According to r²SCAN+D4, trigonal GeSb₄Se₇ [P-3m1] has an energy of a vacancy of Se in a face of 1.65 eV.

According to r²SCAN+D4, monoclinic AsSe₂ [C2] (element: Se) has an energy of a vacancy of Se in a face of 0.76 eV.

According to r²SCAN+rVV10, 2H beta-gallium selenide has an energy of a vacancy of Se in a face of 3.24 eV.